Calculated properties

[LDA] β-Si3N4, initialized in the P63/m phase (remark: doubtful: it includes the strain energy of another functional's geometry): energy relative to the I-43d phase = -77.16 meV atom⁻¹